Calculated properties

substitutional Ti at a site 4.4 Å below the Ir(111) surface; r2SCAN+rVV10 on rescaled rev-vdW-DF2 geometries (remark: the same calculation in rev-vdW-DF2 missed its lab check on pure metals); substitution energy (Ti taken from solid Ti, Ir returned to solid Ir): -2.91 eV
loss of one O atom from adsorbed MoOBr3 to the surface, forming MoBr3* and O*, on Si-terminated MoSi2(112) in the tetragonal phase; RPBE//rev-vdW-DF2 (remark: the saddle has no imaginary mode on a rigid slab; the saddle is mainly another motion than the bond's breaking; further bonds break past the saddle); activation barrier from the adsorbed reactant: 0.08 eV